Computed values

Calculations on a Zn atom (with a share of the trapped electrons; neighbours O at 2.01, 2.07 and 2.07 Å; nearest metal Ga at 2.40 Å; 1.41 Å from the defect) at an O vacancy holding one H (charge -1; as H on metal; the missing O was bonded to 2 In and 1 Zn; nearest metals Zn at 1.4 Å, Ga at 1.5 Å, In at 2.4 Å, Zn at 2.9 Å and Zn at 3.5 Å) in non-crystalline InGaZnO4 formed by cooling at 3 kelvin per picosecond with r2SCAN meta-GGA (remark: a learned potential made the glass; metals trap two of the electrons, and in HSE06 such forms are almost never as stable as charge +1) yield a ns(defect) − ns(no defect) within the same atom's sphere of 0.08.